Calculated properties

PBEsol gives O substituting for N (site 2 of 3) in Nb5WC3N3 (P3m1) (1 in 12) a substitution energy of -0.72 eV.
MACE-MPA-0 (machine-learned potential) gives a C_N center (next to 1 Y and 5 Zr) in Zr2YN3 (#139) (1 of 15 replaced) a substitution energy of 1.43 eV.